Calculated properties

LaCa3O4 in Pm-3m was studied in r2SCAN, where its shear modulus μ equals 73 GPa and its Young's modulus equals 183 GPa.
Within r2SCAN+U, Cu2AgNaO4 in C2/m is found to have a shear modulus μ of 26 GPa and a Young's modulus of 68 GPa.
Within r2SCAN, Mo7V3Se18 in R-3m is found to have a shear modulus μ of 35 GPa and a Young's modulus of 84 GPa.
Within r2SCAN+D3, ZrBiTe3 in R3m is found to have a shear modulus μ of 20 GPa and a Young's modulus of 50 GPa.
Within r2SCAN+rVV10, vacancy-ordered double perovskite cesium hexaiodotellurate(IV) is found to have a shear modulus μ of 7 GPa and a Young's modulus of 19 GPa.
Sc5S4Cl2 in R-3m was studied in r2SCAN, where its shear modulus μ equals 22 GPa and its Young's modulus equals 55 GPa.
Within r2SCAN, ReWB4 in Pmm2 is found to have a shear modulus μ of 247 GPa and a Young's modulus of 593 GPa.
NiCsO2 in P-1 was studied in r2SCAN+U, where its shear modulus μ equals 15 GPa and its Young's modulus equals 41 GPa.